Computed values

According to r2SCAN+rVV10, KLaPbNbO<sub>6</sub> in F-43m (at 2.5 GPa) (remark: doubtful) has a density of states within about 0.2 eV of the Fermi energy of 0.455 states/eV per atom. At the rigid-ion Morse (force field) level, MgCo<sub>3</sub>O<sub>4</sub> in P2/m (-1.2% uniaxial strain along [010]) (remark: doubtful) shows a volume per atom of 9.5 Å³/atom. According to PBEsol, AlNbO<sub>4</sub> in I-4m2 has a bulk modulus K of 185 GPa. According to PET-OMAD-S (machine-learned potential), Pt<sub>2</sub>NCl in P-4m2 (remark: without LO-TO splitting) has a highest Γ-point phonon frequency of 744 cm-1.